Computed values

α-cristobalite SiO2(101) with 4.9 single silanols per nm², band of the O-H stretch of OH bonded to Si (3 modes per cell) at the reacting site before the step O-H* + SiMe3Cl → O-SiMe2Cl* + CH4, 1.6 nm² cell by PBEsol (remark: not checked against measurements) => out-of-plane IR intensity per cell 4.5 km/mol